Simulation summary

Task: estimate the a collision-limit estimate on r2SCAN-D4//PBE0-D3(BJ) result for the gas-phase reaction HfCp(NEtMe)3 → HfCp(NEtMe)2 + NEtMe (remark: not checked against measurements).
Answer: log10(k∞,max/s⁻¹) at 200 °C -17.6, log10(k∞,max/s⁻¹) at 300 °C -11.0 and log10(k∞,max/s⁻¹) at 400 °C -6.3

Task: estimate the a collision-limit estimate on CCSD(T)//PBE0-D3(BJ) result for the gas-phase reaction Pt(CO)3(PF3) → Pt(CO)2(PF3) + CO (remark: not checked against measurements).
Answer: log10(k∞,max/s⁻¹) at 200 °C 12.6

Q: What does a collision-limit estimate on ωB97M(2)//PBE0-D3(BJ) give for the gas-phase reaction GaF2 → GaF + F (remark: not checked against measurements)?
A: The log10(k∞,max/s⁻¹) at 200 °C is -15.3, the log10(k∞,max/s⁻¹) at 300 °C is -9.9 and the log10(k∞,max/s⁻¹) at 400 °C is -6.1.

Task: estimate the a collision-limit estimate on CCSD(T)//PBE0-D3(BJ) result for the gas-phase reaction MoF3Cl2 → MoF2Cl2 + F (remark: not checked against measurements).
Answer: log10(k∞,max/s⁻¹) at 200 °C -21.4, log10(k∞,max/s⁻¹) at 300 °C -14.7 and log10(k∞,max/s⁻¹) at 400 °C -10.0